The initial uptake of tetrakis(dimethylamido)hafnium after the inhibitor (dimethylamino)trimethylsilane (100 Pa; a full layer wherever it stays) on bare W(110) versus amorphous Si3N4 with 4.3 F and 4.3 NH per nm² (precursor at 10 Pa) was studied in transition-state theory on optB88-vdW//r2SCAN+rVV10 (no better than guessing on published processes) (remark: r2SCAN+rVV10 missed its lab check on sticking probabilities; first steps on ideal surfaces, not a film's selectivity; one patch of a glass that a learned potential made; the limits are for a further step that takes 1 s or no time; the slab has a lower form; this approach missed its lab check on selectivity; uptake on W(110) may be too high), where its lower limit of log10 of the uptake rate on W(110) over that on fluorinated Si3N4 (250 °C) equals -10.8, its lower limit of log10 of the uptake rate on W(110) over that on fluorinated Si3N4 (350 °C) equals -9.7, its upper limit of log10 of the uptake rate on W(110) over that on fluorinated Si3N4 (250 °C) equals -9.0 and its upper limit of log10 of the uptake rate on W(110) over that on fluorinated Si3N4 (350 °C) equals -7.7.